| Formula | Space group | Method | Result |
|---|---|---|---|
| Zr2PdSb3 | P-4m2 | DFT (r2SCAN) | average Zr Bader charge 1.52 e; average Pd Bader charge -0.67 e; average Sb Bader charge -0.79 e |
| Ba3Sn2Sb4 | C2/c | r2SCAN+rVV10 | average Ba Bader charge 1.34 e; average Sn Bader charge 0.28 e; average Sb Bader charge -1.14 e |
| cuspidine-type Sr4Si2O7F2 | - | DFT (r2SCAN) | average Sr Bader charge 1.67 e; average Si Bader charge 3.30 e; average O Bader charge -1.65 e; average F Bader charge -0.86 e |
| Li2CoAlO4 | C2/m | r2SCAN+U | average Li Bader charge 0.90 e; average Co Bader charge 1.46 e; average Al Bader charge 2.58 e; average O Bader charge -1.46 e |
| Rb3Be2F8 | R-3m | DFT (r2SCAN) | average Rb Bader charge 0.92 e; average Be Bader charge 1.78 e; average F Bader charge -0.79 e |
| La4Pt3Ag | Pmm2 | DFT (r2SCAN) | average La Bader charge 1.47 e; average Pt Bader charge -1.60 e; average Ag Bader charge -1.07 e |
| Mg5AuGa2 | Pbam | DFT (r2SCAN) | average Mg Bader charge 1.50 e; average Au Bader charge -2.92 e; average Ga Bader charge -2.28 e |
| NiMn2Te4 | Fd-3m | DFT (r2SCAN) | average Ni Bader charge 0.17 e; average Mn Bader charge 0.91 e; average Te Bader charge -0.50 e |
| Mg6RhZn | I4/mmm | DFT (r2SCAN) | average Mg Bader charge 0.90 e; average Rh Bader charge -3.80 e; average Zn Bader charge -1.59 e |
| HfVW | Imma | DFT (r2SCAN) | average Hf Bader charge 1.29 e; average V Bader charge 0.21 e; average W Bader charge -1.50 e |
| LiInSiF6 | P312 | DFT (r2SCAN) | average Li Bader charge 0.92 e; average In Bader charge 0.99 e; average Si Bader charge 3.41 e; average F Bader charge -0.89 e |
| ZnNi2O4 | I4_1/a | r2SCAN+U | average Zn Bader charge 1.35 e; average Ni Bader charge 1.47 e; average O Bader charge -1.07 e |
| Sc3Cu2Ge4 | C2/m | DFT (r2SCAN) | average Sc Bader charge 1.53 e; average Cu Bader charge -0.30 e; average Ge Bader charge -0.99 e |
| Ag2MoO5 | C2/c | DFT (r2SCAN) | average Ag Bader charge 1.05 e; average Mo Bader charge 2.70 e; average O Bader charge -0.96 e |
| La2Ni6ZnGe | C2/m | DFT (r2SCAN) | average La Bader charge 1.51 e; average Ni Bader charge -0.43 e; average Zn Bader charge -0.12 e; average Ge Bader charge -0.33 e |
| niobium(V) oxide (Nb2O5) | C2 | DFT (r2SCAN) | average Nb Bader charge 2.78 e; average O Bader charge -1.11 e |
| HfZr3C3N | R3m | DFT (r2SCAN) | average Hf Bader charge 2.04 e; average Zr Bader charge 2.04 e; average C Bader charge -2.09 e; average N Bader charge -1.88 e |
| LiTlScBr5 | C2/c | r2SCAN+rVV10 | average Li Bader charge 0.90 e; average Tl Bader charge 0.73 e; average Sc Bader charge 1.93 e; average Br Bader charge -0.71 e |
| La2ZnGa3Al4 | P-4m2 | DFT (r2SCAN) | average La Bader charge 1.41 e; average Zn Bader charge -1.05 e; average Ga Bader charge -1.87 e; average Al Bader charge 0.96 e |
| Nb14MoAl | P4/mmm | DFT (r2SCAN) | average Nb Bader charge 0.07 e; average Mo Bader charge -0.66 e; average Al Bader charge -0.31 e |
| RbTlGeSeS2 | C2/m | r2SCAN+rVV10 | average Rb Bader charge 0.83 e; average Tl Bader charge 0.58 e; average Ge Bader charge 1.29 e; average Se Bader charge -0.81 e; average S Bader charge -0.95 e |
| smithsonite (ZnCO3) | R-3c | DFT (r2SCAN) | average Zn Bader charge 1.46 e; average C Bader charge 2.38 e; average O Bader charge -1.28 e |
| Ti6C2O2N | C2/m | DFT (r2SCAN) | average Ti Bader charge 1.51 e; average C Bader charge -2.08 e; average O Bader charge -1.49 e; average N Bader charge -1.87 e |
| PdSn2Cl6 | P2_1/c | r2SCAN+rVV10 | average Pd Bader charge 0.70 e; average Sn Bader charge 1.35 e; average Cl Bader charge -0.57 e |
| CaAgAu4 | F-43m | DFT (r2SCAN) | average Ca Bader charge 1.48 e; average Ag Bader charge 0.03 e; average Au Bader charge -0.38 e |
| Ir5BeGa4 | P4/mmm | DFT (r2SCAN) | average Ir Bader charge -1.04 e; average Be Bader charge 1.62 e; average Ga Bader charge 0.90 e |
| Ba8Au2InN | Cmmm | DFT (r2SCAN) | average Ba Bader charge 0.90 e; average Au Bader charge -1.60 e; average In Bader charge -2.11 e; average N Bader charge -1.89 e |
| Li8Nd7Ge10 | Cmmm | DFT (r2SCAN) | average Li Bader charge 0.83 e; average Nd Bader charge 1.42 e; average Ge Bader charge -1.66 e |
| NiPt2Ge3 | C2/m | DFT (r2SCAN) | average Ni Bader charge -0.06 e; average Pt Bader charge -0.73 e; average Ge Bader charge 0.51 e |
| C22H16CoN14S2 | P-1 | r2SCAN+rVV10 | average Co Bader charge 1.42 e; average C Bader charge 0.49 e; average N Bader charge -1.04 e; average H Bader charge 0.13 e; average S Bader charge 0.11 e |
| YCu4Ge2 | P4_2/mnm | DFT (r2SCAN) | average Y Bader charge 1.70 e; average Cu Bader charge -0.07 e; average Ge Bader charge -0.70 e |
| Y2CrZnC | P4/mmm | DFT (r2SCAN) | average Y Bader charge 1.63 e; average Cr Bader charge 0.25 e; average Zn Bader charge -1.44 e; average C Bader charge -2.07 e |